Simulation summary

With HSE, we obtain for Cs6Au2I3Br (space group C2, no. 5) an average distance from I to its 6 nearest neighbors of 3.867 Å and an average distance from Br to its 6 nearest neighbors of 3.734 Å.

Calculations on Sn4O2F2IBr (space group Cmm2, no. 35) with r²SCAN yield an average distance from I to its 6 nearest neighbors of 3.584 Å.

Calculations on Rb2NaInICl3 (space group Pm) with HSE yield an average distance from I to its 6 nearest neighbors of 3.482 Å and an average distance from Cl to its 6 nearest neighbors of 3.297 Å.

With r²SCAN, we obtain for K5AuIBr3 (space group Cm, no. 8) an average distance from I to its 6 nearest neighbors of 3.469 Å and an average distance from Br to its 6 nearest neighbors of 3.327 Å.

With r²SCAN, we obtain for Na4GaI3Cl2 (space group Cm, no. 8) an average distance from I to its 6 nearest neighbors of 3.201 Å and an average distance from Cl to its 6 nearest neighbors of 2.979 Å.